Simulation summary

[r2SCAN+rVV10] amorphous SiO2 surface with an OH density of 4.1 nm⁻², reaction O-H* + Hf(OiPr)4 → O-Hf(OiPr)3* + iPrOH (Hf(OiPr)4 = tetraisopropoxohafnium) at a full inhibitor layer of (dimethylamino)trimethylsilane (bound by SiMe3(NMe2) + H* → SiC3H9* + C2H7N; 2.8 per nm²), 1.45 nm² surface unit cell (remark: not checked against measurements; one patch of a glass that a learned potential made; the slab has a lower form): transition-state energy (relative to the separated reactants) = 0.34 eV, activation barrier (from the adsorbed state) = 1.17 eV, shift of the transition-state energy by the inhibitor (inhibited less uninhibited surface, each at its best site) = 1.66 eV, reaction energy (from the separated reactants to the adsorbed products) = 0.18 eV, reaction energy (from the separated reactants to the separated products) = 0.36 eV
[ωB97M-V//ωB97X-D3(BJ)] the gas-phase dissociative electron attachment e⁻ + ZrFCl → ZrF⁻ + Cl (remark: not checked against measurements): thermochemical threshold energy at 0 K = 4.33 eV
[r2SCAN+rVV10//rev-vdW-DF2] PtSi(011) surface step from Si3H8* + Cl* to SiH3SiH2SiH2* + HCl* (terminating layer Si, crystal axes b < a < c) (remark: not checked against measurements): reaction energy (each species adsorbed separately) = 0.61 eV
[optB88-vdW//rev-vdW-DF2] WOF2 on W(110) (remark: the same calculation in rev-vdW-DF2 missed its lab check): adsorption energy (negative if bound) = -4.61 eV, formation energy (against W(s), HF(g), H2O(g) and H2(g)) = -3.49 eV
[HSE06 on r2SCAN geometries] low-density a-InGaZnO4 model with ρ = 5.53 g·cm⁻³, H atom (neighbours Ga at 1.63 Å (which has 3 O), In at 1.90 Å (4 O); nearest O at 2.64 and 2.70 Å) at an O vacancy holding one H (charge -1; as H on metal; the missing O was bonded to 1 In and 2 Ga; nearest metals Ga at 1.6 Å, In at 2.1 Å, Ga at 2.5 Å, Zn at 3.4 Å and In at 3.5 Å) (remark: such values missed their lab check, which had only other elements; a learned potential made the glass; metals trap two of the electrons, and in HSE06 such forms are almost never as stable as charge +1; includes a lasting rearrangement of the glass): quadrupole coupling C_Q of ²H = 0.091 MHz, field-gradient asymmetry η = 0.16
[harmonic transition-state theory on r2SCAN+rVV10//rev-vdW-DF2] reaction SiCl2I(a) → SiCl2(a) + I(a) on δ-Ni2Si(100), Ni termination, b < a < c axis convention (remark: the same calculation in rev-vdW-DF2 missed its lab check on barriers): log10 of the backward rate constant in s⁻¹ (300 °C, per site at unit coverages) = 5.8
[DFT (PBEsol)] Si(111), with one H on each top Si atom, band of the rock of CH2 bonded to C and N (mixed with the rock of CH3 bonded to C; 3 modes per cell) at the reacting site after the step Si-H* + Hf(NEtMe)4 → Si-Hf(NEtMe)3* + HNEtMe, 1.2 nm² cell (remark: not checked against measurements; the product may have lower forms; rough, from few k-points): infrared intensity (per cell, summed over both in-plane directions) = 16 km/mol
[HSE06 hybrid DFT] AlN, Ru_Al center: distance from the Ru atom to its nearest neighbour, N (charge -1) = 2.10 Å, displacement of the Ru atom from the lattice site (charge -1) = 0.23 Å, distance from the Ru atom to its nearest neighbour, N (charge -2) = 2.16 Å, displacement of the Ru atom from the lattice site (charge -2) = 0.24 Å, distance from the Ru atom to its nearest neighbour, N (charge -3) = 2.05 Å, displacement of the Ru atom from the lattice site (charge -3) = 0.54 Å
[optB88-vdW//rev-vdW-DF2] reaction 12/13 Al3Ta(s) + AlH3(N(CH3)3)(g) → 9/13 Al4C3(s) + AlN(s) + 12/13 TaC(s) + 6 H2(g) (remark: this method missed its lab check, putting depositions too far uphill): electronic reaction energy = -3.27 eV, reaction free energy with each gas at 1 bar (200 °C) = -6.88 eV, reaction free energy with each gas at 1 bar (300 °C) = -7.42 eV, reaction free energy with each gas at 1 bar (400 °C) = -7.97 eV
[DD-r2SCAN] beta-Ga2O3 (space group C2/m, No. 12), Pt_Ga center, on Ga bonded to 6 O at 2.00 Å on average, magnetization 0 μB per cell at charge +1 and 1 μB per cell at charge 0 (remark: such values missed their lab check): relaxation energy (charge +1, from the geometry of charge 0) = 1.67 eV, Huang Rhys factor (charge +1, from the geometry of charge 0) = 29, effective phonon energy (charge +1, along the +1/0 configuration coordinate) = 54 meV, relaxation energy (charge 0, from the geometry of charge +1) = 1.57 eV, Huang Rhys factor (charge 0, from the geometry of charge +1) = 35, effective phonon energy (charge 0, along the +1/0 configuration coordinate) = 41 meV
[r2SCAN meta-GGA] amorphous 5:1:6 indium-gallium-zinc oxide, 18 non-hydroxyl O atoms (those within 4 Å of the defect) at an O vacancy holding two H (charge +2; as one H on metal and a hydroxyl; the missing O was bonded to 1 In and 3 Zn; nearest metals Zn at 1.8 Å, In at 2.0 Å, Zn at 2.4 Å, Zn at 2.4 Å and In at 3.6 Å) (remark: not checked against measurements; a learned potential made the glass; includes a lasting rearrangement of the glass; without the cell's charged background, about 0.2 eV higher per unit of positive charge): mean initial-state O 1s binding-energy shift (relative to the same atoms without the defect) = 0.11 eV
[optB88-vdW//rev-vdW-DF2] reaction Al(CH3)2(Cp)* → Al(CH3)2* + (Cp)* on Al/Ni-terminated NiAl(110) (remark: the same calculation in rev-vdW-DF2 missed its lab check; no saddle was found on the path): energy of the proposed path's top above the adsorbed reactant = 0.01 eV, energy of the proposed path's top relative to the gas-phase reactant = -1.10 eV
[transition-state theory on ωB97M-V//r2SCAN+rVV10] Ge(100)-(2×1) with each dimer carrying OH on one atom and H on the other, OH always on the same side of the row, reaction O-H* + GaMe3 → O-GaMe2* + CH4 (first ligand exchange), surface cell area 1.28 nm² (remark: r2SCAN+rVV10 missed its lab check on barriers): log10 of the rate constant of crossing the barrier in s⁻¹ (from the adsorbed state, 400 °C) = 4.5
[a collision-limit estimate on ωB97M(2)//PBE0-D3(BJ) with Lindemann falloff] gas-phase reaction Ti(N(CH3)2)2Cl2 → Ti(N(CH3)2)2Cl + Cl (remark: not checked against measurements): log10 of an upper bound on the rate constant in s⁻¹ (300 °C, in 100 Pa of N2) = -23.9
[r2SCAN meta-GGA] HfSiO4 (space group I41/amd, No. 141), Va_O–Si_Hf pair, charge +2, Cs symmetry, local vibrational mode: the 2nd highest of 5, mostly of atoms other than the defect's Si, in a phonon gap: share of the mode's kinetic energy (on a nearby Si, the 4th highest in share of 4 such) = 0.03, share of the mode's kinetic energy (on a nearby O) = 0.02
[transition-state theory on optB88-vdW//r2SCAN+rVV10] bare cobalt(0001), HfCl4 adsorbed on a full inhibitor layer of acetic acid (bound by AcOH → C2H3O2* + ½ H2; 6.8 per nm²), less one molecule per cell,, surface cell area 1.47 nm², p = 10 Pa (remark: not checked against measurements; the inhibitors move aside, over an unknown barrier; with estimated vibrations): log10 of the equilibrium fractional coverage by the intact molecule, ignoring reactions (250 °C) = 0.0
[scalar-relativistic Hartree-Fock] free pair of neutral magnesium and technetium atoms, lowest-lying state found, measured from the free-atom dissociation limit (remark: not checked against measurements): interaction energy (1.1 Å apart) = 66.21 eV, interaction energy (1.2 Å apart) = 44.19 eV, interaction energy (1.3 Å apart) = 30.22 eV, interaction energy (1.4 Å apart) = 21.01 eV, interaction energy (1.5 Å apart) = 14.71 eV, interaction energy (1.6 Å apart) = 10.56 eV
[transition-state theory on HSE06-D3(BJ)//r2SCAN+rVV10] amorphous Al2O3 surface with an OH density of 7.2 nm⁻², MoCl5 adsorbed on a full inhibitor layer of pivalic acid (bound by tBuCOOH + OH* → C5H9O2* + H2O; 3.6 per nm²), less one molecule per cell,, 1.11 nm² surface unit cell (remark: not checked against measurements; one patch of a glass that a learned potential made; the slab has a lower form; with estimated vibrations): Arrhenius activation energy of molecular desorption (400 °C) = 0.80 eV, log10 of the rate constant of molecular desorption in s⁻¹ (250 °C) = 8.8, log10 of the rate constant of molecular desorption in s⁻¹ (400 °C) = 10.5, log10 of the rate constant of molecular desorption in s⁻¹ (550 °C) = 11.6
[PBEsol + non-self-consistent spin-orbit coupling on rescaled r2SCAN geometries] WC (space group P-6m2, No. 187), unsupported nanowire of diameter 0.85 nm with its axis along [2-1-10], made, 16-atom W8C8 repeat unit, axial transport at 300 K (remark: not checked against measurements; functionals differ widely on its moments; its moments gain little, and may vanish with more k-points; run without spin, though it may be magnetic): ballistic conductance = 5.84 G₀, ballistic conductance per cross-sectional area = 0.797 ×10¹⁵ S/m², ratio to the bulk's ballistic conductance per area = 2.67, ratio to the bulk's conductivity (at the same constant relaxation time) = 2.47
[LAK on r2SCAN geometries] amorphous ternary oxide containing indium and gallium in a mole ratio of 1 to 1, O atom (bonded to 1 In and 2 Ga; 2.67 Å from the defect) at an O vacancy holding one H (charge -1; as H on metal; the missing O was bonded to 1 In and 2 Ga; nearest metals Ga at 1.9 Å, Ga at 2.1 Å, In at 2.2 Å, In at 3.5 Å and Ga at 3.7 Å) (remark: such values missed their lab check; a learned potential made the glass; metals trap two of the electrons, and in HSE06 such forms are almost never as stable as charge +1): quadrupole coupling C_Q of ¹⁷O = 4.06 MHz
[optB88-vdW//r2SCAN+rVV10] hydroxylated monoclinic ZrO2(-111) with 4.5 bridging OH nm⁻², reaction Ru(dmbd)(CO)3 → Ru(dmbd)(CO)2* + CO (Ru(dmbd)(CO)3 = tricarbonyl(2,3-dimethylbutadiene)ruthenium), 1.33 nm² surface unit cell (remark: r2SCAN+rVV10 missed its lab check on barriers): activation barrier (from the adsorbed state) = 1.37 eV, transition-state energy (relative to the separated reactants) = 0.38 eV
[DD-r2SCAN] MgO (space group Fm-3m), C on O's site, in its lowest form at each charge (remark: not checked against measurements): transition level above valence band (0/-1) = 5.03 eV, pressure coefficient of the transition level's height above the valence band (0/-1) = 18 meV/GPa, pressure coefficient of the transition level's depth below the conduction band (0/-1) = 47 meV/GPa
[r2SCAN+rVV10] monoclinic ZrO2 of space group P21/c doped with La (6.25% of cation sites) and Si (3.12% of cation sites), compensated by vacancies on 1.56% of O sites, no applied stress, one SQS realization with cell contents Zr29La2SiO63 (remark: not checked against measurements; the monoclinic phase is strongly distorted): mean optical permittivity = 4.74
[r2SCAN+rVV10] Y/Nb co-substituted Pca2₁ HfO2 (Y on 6.25% of cation sites, Nb on 6.25% of cation sites), single-domain (001) epitaxial film at 0% in-plane biaxial strain, single Hf28Y2Nb2O64 SQS, 1 ∥ long axis, 3 ∥ polarization defined relative to the fluorite phase (remark: not checked against measurements): piezoelectric constant e33 = -1.45 C/m², piezoelectric constant e31 = -1.72 C/m², piezoelectric constant e32 = -1.52 C/m², piezoelectric constant e15 = -0.24 C/m², piezoelectric constant e24 = 0.69 C/m²
[ωB97X-D3(BJ)] gaseous ScCl2(SH)⁻, doublet, anion of: dichloro(sulfanyl)scandium: Sc-Cl distance (center to ligand) = 2.398 Å, Sc-S distance = 2.492 Å, Cl-Sc-Cl angle = 124 degrees, smallest Cl-Sc-S angle = 116 degrees, largest Cl-Sc-S angle = 120 degrees
[rev-vdW-DF2//r2SCAN+rVV10] bare copper(111), reaction [C4H9S]* + HfCp2Cl2 → Cl* + [C4H9S]Hf(C5H5)2Cl (HfCp2Cl2 = dichlorobis(cyclopentadienyl)hafnium) at a full inhibitor layer of butanethiol (bound by BuSH → C4H9S* + ½ H2; 6.1 per nm²), 1.48 nm² surface unit cell (remark: not checked against measurements; a structure isn't fully relaxed; an inhibitor lifts off the surface, over an unknown barrier; from a constrained structure, not a true saddle; its electronic state is in doubt): transition-state energy (relative to the separated reactants) = 2.45 eV, activation barrier (from the adsorbed state) = 2.88 eV
[r2SCAN+rVV10] polar Pca2₁ HfO2 containing Sr on 3.12% of cation sites together with compensating O-site vacancies on 1.56% of O sites, (001) thin film under 0% biaxial strain, one quasirandom Hf31SrO63 supercell (remark: not checked against measurements): lattice constant a = 5.243 Å, lattice constant b = 5.022 Å, lattice constant c = 5.067 Å
[r2SCAN+rVV10] Ru(0001) with 1 ML of H in fcc sites, surface Ru atom (bonded to 4 H and 9 Ru; 0.1 Å above the adsorbate-free surface's top heavy atom) beside intact adsorbed NH, 0.99 nm⁻² coverage (remark: at best metastable, as a reacted form is lower; a bond of the surface opens): shortest bond length Ru-H = 1.59 Å, longest bond length Ru-H = 1.82 Å, shortest bond length Ru-Ru = 2.71 Å, longest bond length Ru-Ru = 2.74 Å
[HSE06 hybrid DFT] SiO2/4H-SiC stack with (0001) and (000-1) interfaces, added C atom (bonded to 1 O at 1.39 Å and 2 Si at 1.79 to 1.94 Å; 1.8 Å into the amorphous SiO2 from the interface at the C face (000-1) of 4H-SiC) at interstitial C (charge -1; spin moment 1 μB; 1.8 Å into the amorphous SiO2 from the interface at the C face (000-1) of 4H-SiC) in a stack (remark: one small model of the interface): intrinsic-atomic-orbital (IAO) charge of C (ground state) = -0.48 e
[harmonic transition-state theory on r2SCAN+rVV10//rev-vdW-DF2] SiH2I2* dissociation into SiH2I* and I* on the Si-terminated (112) surface of tetragonal MoSi2 with 12.1 preadsorbed O atoms per nm², 1.24 nm² surface supercell (remark: the same calculation in rev-vdW-DF2 missed its lab check on clean surfaces' barriers; the layer has a lower arrangement that the search missed; the barrier may be too high, as the path starts above the reactants' lowest state; the surface itself rearranges; the layer rearranges into a higher form than its reference, and a lower one may exist; may include a further rebuilding of the surface): log10 of the reaction probability per collision from the gas (300 °C, if the layer doesn't block it) = -28.0
[ωB97X-D3(BJ)] gaseous Ta((CH3)3CNH)F4: dipole moment = 3.71 D
[optB88-vdW//r2SCAN+rVV10] amorphous HfO2 surface with an OH density of 6.7 nm⁻², reaction O-H* + Hf(NMe2)4 → O-Hf(NMe2)3* + HNMe2 (Hf(NMe2)4 = tetrakis(dimethylamido)hafnium) at a full inhibitor layer of ethanol (bound by EtOH + OH* → C2H5O* + H2O; 5.9 per nm²), less one molecule per cell,, 1.19 nm² surface unit cell (remark: not checked against measurements; an unconfirmed saddle; one patch of a glass that a learned potential made): transition-state energy (relative to the separated reactants) = -0.13 eV, activation barrier (from the adsorbed state) = 0.97 eV, shift of the transition-state energy by the inhibitor (inhibited less uninhibited surface, each at its best site) = 1.88 eV